When TiIr2Al (Fm-3m, no. 225) (with the lattice vectors of TiCo2Al) is calculated with DFT-HSE06, the density of states N(E) averaged over approximately EF ± 0.2 eV is 0.694 states/eV per atom and the mean magnitude of the group velocity on the Fermi surface is 3.945 10⁵ m/s.

When BaMgCu2Si2 (P-3m1, no. 164) is calculated with DFT-PBEsol, the density of states N(E) averaged over approximately EF ± 0.2 eV is 0.476 states/eV per atom, the isotropic shear modulus μ (Hill approximation) is 47.33 GPa, the E_VRH is 117.0 GPa, the stiffness matrix element C11 is 158.6 GPa, the stiffness matrix element C12 is 44.26 GPa and the stiffness matrix element C13 is 36.77 GPa.

We ran DFT-r2SCAN on TaZr3C2N2 (P-6m2, no. 187) (with the lattice vectors of TaNb3C2N2) and found that its density of states N(E) averaged over approximately EF ± 0.2 eV is 0.341 states/eV per atom.

We ran HISS on ZrIrCoAl (F-43m) and found that its density of states N(E) averaged over approximately EF ± 0.2 eV is 0.194 states/eV per atom, its spin polarization near EF is 100 % and its max. atomic spin moment ms is 1.668 μB.

When Rh2PdAl (P4/mmm, no. 123) is calculated with DFT-r2SCAN, the density of states N(E) averaged over approximately EF ± 0.2 eV is 0.717 states/eV per atom and the mean magnitude of the group velocity on the Fermi surface is 4.560 10⁵ m/s.

Experiment gives unstrained V2O3 (R-3c) an ordered moment of 1.2 μB (for V). When corundum vanadium sesquioxide (R-3c, no. 167) (ε_biax = -2% in the (11-20) plane) is calculated with optB88-vdW, the density of states N(E) averaged over approximately EF ± 0.2 eV is 0.340 states/eV per atom, the spin polarization near EF is 43.63 % and the max. atomic spin moment ms is 1.006 μB.

We ran optB88-vdW on Mg2PtAg (Pmmm, no. 47) and found that its density of states N(E) averaged over approximately EF ± 0.2 eV is 0.304 states/eV per atom and its mean magnitude of the group velocity on the Fermi surface is 9.211 10⁵ m/s.

When YZrCu2Al2 (P-6m2) is calculated with DFT (LDA), the density of states N(E) averaged over approximately EF ± 0.2 eV is 0.806 states/eV per atom.